Simulation summary

Calculations on B on Al's site next to Mg on Al's site in wurtzite AlN [P63mc] (charge +1, spin 1, about Cs symmetry, nucleus: Al with 4 N at 1.86 to 1.90 Å, 1.9 Å from the atom with the most spin, mean of 2 alike) with DD-PBE0 on HSE06 geometries (remark: the isotropic part lacks core polarization) yield an isotropic ²⁷Al hyperfine coupling a of -13.5 MHz and an axial ²⁷Al hyperfine coupling b (A∥ = a + 2b) of 0.69 MHz.

Calculations on a N substitutional on O next to an Y substitutional on Al in α-Al2O3 (charge 0, spin 1/2, about C1 symmetry, nucleus: Al with 5 O at 1.83 to 1.99 Å and 1 N at 1.92 Å, 1.92 Å from the atom with the most spin) with HSE06 hybrid DFT (remark: the isotropic part lacks core polarization) yield an isotropic ²⁷Al hyperfine coupling a of -25.9 MHz and an axial ²⁷Al hyperfine coupling b (A∥ = a + 2b) of 1.36 MHz.